DFT results

According to r²SCAN, vacancy-assisted Sn migration in orthorhombic molybdenum mononitride (MoN) in Pnma, no. 62 (replacing molybdenum, paired with a molybdenum vacancy, with b < c < a) (remark: a structure wasn't relaxed in its final electronic state) has a Bader charge of Sn (in the lowest state) of 1.97 e, a magnetic moment of Sn (in the lowest state) of 0 μB, a relaxation volume (in the lowest state) of 0.1 Å³ and a shortest Sn-N distance (in the lowest state) of 2.13 Å.